DFT results

Crystal & Space group & Functional & Density of states within about 0.2 eV of the Fermi energy [states/eV per atom] \\
\hline
orthorhombic ordered Zr$_{0.5}$Ti$_{0.5}$Ge & Amm2 & RPBE & 0.403 \\